Calculated properties

CuPt-ordered InP0.5As0.5 (+3% biaxial (0001) strain at constant perpendicular cell length) was studied in PBE, where its energy relative to the unstrained cell equals 17.93 meV/atom and its mean in-plane stress, positive in tension equals 3.451 GPa.

Within PBE, intermetallic Ni2Cu5 (space group C2/m) (-1% isotropic strain within the (001) plane) is found to have a volume of 11.5 Å³/atom.

Within PBEsol, ordered Ge1.5Si1.5N4 (space group P-6) (-2.25% biaxial (0001) strain at constant perpendicular cell length) is found to have a mean in-plane stress, positive in tension of -11.86 GPa.

potassium hafnium oxide (K2Hf2O5) (space group Pnna) (-2.25% biaxial (001) strain at constant perpendicular cell length) was studied in WC, where its theoretical smallest direct gap equals 4.454 eV.

Ga3PAsSb (space group Imm2) (+1% biaxial strain in the (001) plane) was studied in PBEsol, where its lattice constant a equals 4.097 Å, its lattice constant b equals 4.098 Å, its lattice constant c equals 17.04 Å, its density equals 5.070 g/cm³, its mean distance to the nearest neighbour equals 2.465 Å and its shortest distance from Ga to its first shell of neighbours equals 2.416 Å.

Within LAK, CuBiTe2 (space group R3m) (at 3 GPa) is found to have a density of states within about 0.2 eV of the Fermi level of 0.294 states/eV per atom and a mean Fermi velocity of 4.278 10⁵ m/s.

Within PBE, CdCaGeP2 (space group P63mc) (remark: without LO-TO splitting) is found to have a top optical phonon of 293 cm-1.

RuPt3GeSi3 (space group Pm) (external pressure of 16 GPa) was studied in optB88-vdW, where its density of states within about 0.2 eV of the Fermi level equals 0.211 states/eV per atom.

Within vdW-DF-cx, copper zinc oxide (Cu3ZnO4) (space group Pmm2) is found to have an energy of formation of -0.75 eV/atom.

Within PBE, PbNbSi2Ge4 (space group Pm) is found to have a volume of 22.3 Å³/atom.

SiSe2 (space group I-42d) was studied in PBEsol, where its density equals 4.048 g/cm³, its mean distance to the nearest neighbour equals 2.294 Å, its lattice constant a equals 5.800 Å, its lattice constant c equals 9.072 Å and its mean distance from the Se site to its 2 nearest neighbours equals 2.294 Å. Experiment gives SiSe2 (phase not stated) a density of 3.665 g/cm³.

cubic PbHfO3 (space group Pm-3m) (at 4 GPa) was studied in PBE, where its lattice constant a equals 4.121 Å, its density equals 10.29 g/cm³, its mean distance to the nearest neighbour equals 2.231 Å, its shortest distance from O to its first shell of neighbours equals 2.061 Å, its longest distance from O to its first shell of neighbours equals 2.061 Å and its change in volume equals -2.260 %.

ordered RbGeCl1.5Br1.5 (space group P-4m2) was studied in HSE06@PBE, where its theoretical smallest direct gap equals 0.860 eV.

ordered YIn0.5Ga0.5S3 (space group P-6m2) was studied in HSE06@PBE, where its theoretical band gap equals 1.23 eV.

Within PET-OMAD-S (machine-learned potential), HfSi2N4 (space group Cc) is found to have a volume of 10.6 Å³/atom.

Within LDA, PtRu6CuAl8 (space group Pmmm) is found to have a volume of 13.1 Å³/atom.